Within r2SCAN, a (001) film of BaY3Ru (about 13 Å thick (on the ordered crystal's own axes), with La for the outermost Ba) is found to have a net magnetic moment μ of 0.2 μB/atom.
The (001) surface of ZrTaSi in I4/mmm (14.6 Å film) was studied in HSE06, where its calculated electronic band gap equals 0.0 eV.
A Sn substitutional on Fe in Ba2FeTaO6 in Fm-3m, no. 225 (substituted fraction x = 1/4) was studied in rMS-RPBEl (remark: not the ground state; doubtful: it includes the strain energy of another functional's geometry), where its substitutional energy equals -4.3 eV.
The (001) surface plane of Sr2SiO4 in Fddd, no. 70 (t_film = 12.9 Å) was studied in HISS, where its calculated electronic band gap equals 5.7 eV.
The (10-10) surface of SrLaIn in P63/mmc (9.7 Å film) was studied in r2SCAN+SOC, where its vacuum work function equals 3.2 eV.
Within PBEsol, CuIrS2 in P2/m, no. 10 is found to have an atomic volume of 17 Å^3/atom.
Within PBEsol, an Au substitutional on Ag in La2PdAgGe2 in P-6m2, no. 187 (x_Au = 25%) (remark: doubtful) is found to have a N(E) within ~0.4 eV of EF of 0.696 states/eV per atom.
The neutral Au vacancy in NiAu3As8 in R-3, no. 148 (24 atoms/cell) was studied in rev-vdW-DF2, where its N(E) within ~0.4 eV of EF equals 0.403 states/eV per atom.
Within r2SCAN, Nb substituting for Hf in HfSi2 in C2/c (1 in 10) is found to have a N(E) within ~0.4 eV of EF of 0.273 states/eV per atom.
CuSnZnMnSe4 in C2, no. 5 was studied in r2SCAN, where its N(E) within ~0.4 eV of EF equals 0.195 states/eV per atom, its spin polarization near the Fermi level equals -10.55 % and its max. atomic spin moment ms equals 4.211 μB.
Ti substituting for Ta in GdTaO4 in P2/c (1 in 4) was studied in HSE06, where its calculated largest gap near EF equals 4.551 eV, its calculated energy gap between occupied and unoccupied states equals 0.000 eV, its total spin moment ms of the cell equals 27 μB and its max. atomic spin moment ms equals 6.843 μB.
Within r2SCAN, neutral Ir on the Ru site (site 4 of 5) in RuIr in Cm, no. 8 (30 atoms/cell) is found to have a N(E) within ~0.4 eV of EF of 0.924 states/eV per atom.
A Nb substitutional on Sb (6-fold site) in YSb4Te7 in P-3m1, no. 164 (substituted fraction x = 1/12) was studied in PET-OMat-S (machine-learned potential) (remark: doubtful: it includes the strain energy of another functional's geometry), where its substitutional energy equals 0.2 eV.
Mn2ZnGa9 in P1 (far pair) was studied in HSE06, where its N(E) within ~0.4 eV of EF equals 0.361 states/eV per atom, its spin polarization near the Fermi level equals -34.65 %, its total spin moment ms of the cell equals 12.46 μB and its max. atomic spin moment ms equals 3.362 μB.
Within MS-B86bl, the (010) surface plane of Ti4MoBi in C2/m, no. 12 (t_film = 6.8 Å) is found to have a N(E) within ~0.2 eV of EF of 1.168 states/eV per atom.
Within r2SCAN+D3(BJ), the (100) surface plane of NaLiZnO2 in C2/m, no. 12 (t_film = 10.5 Å) is found to have a valence band maximum below the vacuum level of 4.1 eV.
SrLa2SnO6 in P21/c, no. 14 was studied in N12 (remark: doubtful), where its hole effective mass (harmonic mean over directions) equals 1.936 m₀.
Within BEEF-vdW, ordered Ta0.625Nb0.375C in R-3m, no. 166 (remark: doubtful: it includes the strain energy of another functional's geometry) is found to have an E_f of -0.6 eV/atom.
A neutral Si-on-Ge antisite in GeSi5 in P63mc (48-atom cell, Ge-rich) was studied in vdW-DF3-opt1 (remark: doubtful: it includes the strain energy of another functional's geometry), where its E_f equals -0.1 eV.
The neutral Pd vacancy (site 1 of 4) in Pd7Cu3 in C2/m, no. 12 (30 atoms/cell) was studied in HSE06, where its N(E) within ~0.4 eV of EF equals 0.600 states/eV per atom.
The (100) surface plane of Ti4N3 in I4/mmm, no. 139 (t_film = 6.3 Å) was studied in r2SCAN+D3(BJ), where its vacuum work function equals 2.9 eV.
NbCr2Se6 in C2/m, no. 12 was studied in r2SCAN+rVV10, where its cell parameter a equals 13.40 angstrom, its b-axis lattice constant equals 3.542 angstrom, its c equals 8.423 angstrom, its ρ equals 5.825 g/cc, its avg. NN distance rNN equals 2.507 angstrom and its angle between the a and c axes of the conventional cell equals 106.9 °.
A thin film exposing the (110) face of FrTlCl3 (roughly 8 Å in thickness, outermost Cl sites occupied by F) was studied in HSE06, where its valence band maximum below the vacuum level equals 6.6 eV.
The (110) surface plane of Fr2Ni3Te4 in Fmmm, no. 69 (t_film = 11.4 Å) was studied in r2SCAN+rVV10, where its vacuum work function equals 3.2 eV.
Within PBEsol, TiMoNi4Si9 in Cm is found to have a N(E) within ~0.4 eV of EF of 0.412 states/eV per atom.
The (110) surface plane of CrMn2Si in Fm-3m, no. 225 (t_film = 7.8 Å) was studied in r2SCAN (remark: doubtful), where its N(E) within ~0.2 eV of EF equals 0.567 states/eV per atom, its spin polarization near the Fermi level equals -31.72 % and its max. atomic spin moment ms equals 2.948 μB.
A Pt substitutional on Ag (next to 8 Ag, 2 Al and 2 In) in ordered Ag3In0.5Al0.5 in P4/mmm, no. 123 (substituted fraction x = 1/24) was studied in OFR2, where its N(E) within ~0.4 eV of EF equals 0.325 states/eV per atom.
Within HSE06, Al substituting for In in alpha′-Ag3In in Pm-3m (1 in 8) (remark: doubtful) is found to have a N(E) within ~0.4 eV of EF of 0.281 states/eV per atom.
Within r2SCAN, Ba4TeI4 in C2/m, no. 12 is found to have a N(E) within ~0.2 eV of EF of 0.435 states/eV per atom.
The (10-10) surface of NiGe in P6/mmm (10.0 Å film) was studied in WC, where its vacuum work function equals 4.5 eV.
Within r2SCAN, Sc4Mn4PbSi3 in I4mm is found to have an E_f of -0.5 eV/atom.
Within HSE06, the (101) surface of CoPd2Al3 in P4/mmm (11.1 Å film) is found to have a net magnetic moment μ of 0.2 μB/atom.